First-principles data

harmonic transition-state theory on optB88-vdW//rev-vdW-DF2 gives the reaction Ru(C2H5)Cp(CO)2* + O* → Ru(C2H4)Cp(CO)2* + OH* on Ru(10-15) (remark: the same calculation in rev-vdW-DF2 missed its lab check on barriers) a base-10 logarithm of the per-site forward rate constant in s⁻¹ at 200 °C and unit coverages of -9.3, a base-10 logarithm of the per-site forward rate constant in s⁻¹ at 300 °C and unit coverages of -5.5, a base-10 logarithm of the per-site forward rate constant in s⁻¹ at 400 °C and unit coverages of -2.9 and a lg(k_rev/s⁻¹) at 300 °C, site-normalised, unit coverages of -14.5.

harmonic transition-state theory on r2SCAN+rVV10//rev-vdW-DF2 predicts that the reaction HBr* → Br* + H* on Mo(110) (remark: the same calculation in rev-vdW-DF2 missed its lab check on barriers; the saddle is mainly another motion than the bond's breaking) has a 200 °C forward rate constant, log10(k/s⁻¹) of 12.5, a 300 °C forward rate constant, log10(k/s⁻¹) of 12.7, a 400 °C forward rate constant, log10(k/s⁻¹) of 12.8, a lg(k_rev/s⁻¹) at 300 °C, site-normalised, unit coverages of -10.8 and a base-10 logarithm of the reactive sticking coefficient at 300 °C of 0.0.